Simulation summary

Compound & Symmetry & System & Functional & Result \\
\hline
CZTS & I-4, #82 & under biaxial strain of -1% in the (001) plane & PBE+D3(BJ) & elastic strain energy 0.865 meV/atom; mean biaxial stress (tension positive) -0.720 GPa \\
CoPt$_{2}$Ni & Pmmm, #47 & - & SevenNet-l3i5 (machine-learned potential) & frequency of the lowest Γ-point optical mode (negative values denote imaginary frequencies) 80.09 cm^-1 \\